Simulation summary

harmonic transition-state theory on r²SCAN+rVV10//rev-vdW-DF2 run on decomposition of surface-bound BH3 to surface-bound BH2 and H on Ru(0001) with 5.9 coadsorbed Cl atoms per nm², surface cell area 1.02 nm² (remark: the same calculation in rev-vdW-DF2 missed its lab check on clean surfaces' barriers) finished: base-10 logarithm of the forward reaction rate constant in s⁻¹ at 200 °C = 11.9, base-10 logarithm of the forward reaction rate constant in s⁻¹ at 300 °C = 12.2, base-10 logarithm of the forward reaction rate constant in s⁻¹ at 400 °C = 12.5, common logarithm of the rate constant of the back reaction in s⁻¹ per site, at 300 °C and unit coverages = 8.7
harmonic transition-state theory on RPBE//rev-vdW-DF2 run on reaction HCOOH* + Br* → HCOO* + HBr* on the Mo(110) surface finished: log10 of the forward rate constant in s⁻¹ at 200 °C, per site at unit coverages = -1.4, log10 of the forward rate constant in s⁻¹ at 300 °C, per site at unit coverages = 1.1, log10 of the forward rate constant in s⁻¹ at 400 °C, per site at unit coverages = 2.9, common logarithm of the rate constant of the back reaction in s⁻¹ per site, at 300 °C and unit coverages = 11.8